compound; space group; functional; formation energy [eV per atom]
BaIn4La; Pmma, orthorhombic; DFT (r2SCAN); -0.6